Calculated properties

[r2SCAN] hexagonal Al3 Co2 Ti3 [P-62m, no. 189]: net magnetization = 0.00 Bohr magnetons per atom
[r2SCAN] Ag3IrF7 [Cm]: net magnetization = 0.09 Bohr magnetons per atom
[r²SCAN+rVV10] tetragonal H8 I6 N2 Re1 [P4/mnc, no. 128]: net magnetization = 0.00 Bohr magnetons per atom
[r2SCAN] tetragonal Hf2 Ru1 Ti1 [P4/mmm, no. 123]: net magnetization = 0.00 Bohr magnetons per atom
[r2SCAN] monoclinic Fe1 Mo2 S4 [C2/c, no. 15]: net magnetization = 0.00 Bohr magnetons per atom
[r²SCAN+rVV10] orthorhombic Eu1 K2 Mg1 Sb2 [Pmc2_1, no. 26]: net magnetization = 1.17 Bohr magnetons per atom
[r²SCAN+rVV10] C26H30Co2N16O6 [P-1]: net magnetization = 0.04 Bohr magnetons per atom
[r2SCAN] tetragonal Ge1 Nb1 Ni1 [I4/mmm, no. 139]: net magnetization = 0.00 Bohr magnetons per atom
[r²SCAN+rVV10] Fe4TeSe3 [Amm2]: net magnetization = 0.00 Bohr magnetons per atom
[r2SCAN] Ba2CuAmO6 [I4/mmm]: net magnetization = 0.00 Bohr magnetons per atom
[r2SCAN] Y2Mg2In [R-3m]: net magnetization = 0.00 Bohr magnetons per atom
[r2SCAN] chenite (Pb4Cu(SO4)2(OH)6): net magnetization = 0.04 Bohr magnetons per atom
[r²SCAN+U] orthorhombic F7 Mn1 Rb1 Zr1 [Cmcm, no. 63]: net magnetization = 0.00 Bohr magnetons per atom
[r2SCAN] monoclinic Co2 Ni3 Pt4 [C2/m, no. 12]: net magnetization = 0.89 Bohr magnetons per atom
[r2SCAN] NiRh3Ga [Cmcm]: net magnetization = 0.25 Bohr magnetons per atom
[r2SCAN] cubic K4 Mg1 O12 Pu3 [Im-3m, no. 229]: net magnetization = 0.30 Bohr magnetons per atom
[r²SCAN+rVV10] monoclinic Ba2 Np3 S8 [C2/m, no. 12]: net magnetization = 0.69 Bohr magnetons per atom
[r2SCAN] rhombohedral Ca2 Pd7 [R-3m, no. 166]: net magnetization = 0.05 Bohr magnetons per atom
[r²SCAN+rVV10] monoclinic Cd2 Te6 Tl3 U1 [C2/m, no. 12]: net magnetization = 0.00 Bohr magnetons per atom
[r²SCAN+U] monoclinic F1 Li2 O2 V1 [C2/m, no. 12]: net magnetization = 0.00 Bohr magnetons per atom
[r2SCAN] BaNiScSe3 [C2/m]: net magnetization = 0.00 Bohr magnetons per atom
[r2SCAN] rhombohedral S6 Ti3 V1 [R-3, no. 148]: net magnetization = 0.00 Bohr magnetons per atom
[r2SCAN] monoclinic Na2 Np1 O3 [C2/m, no. 12]: net magnetization = 0.00 Bohr magnetons per atom
[r2SCAN] Na6CuCl8 [I4/mmm]: net magnetization = 0.00 Bohr magnetons per atom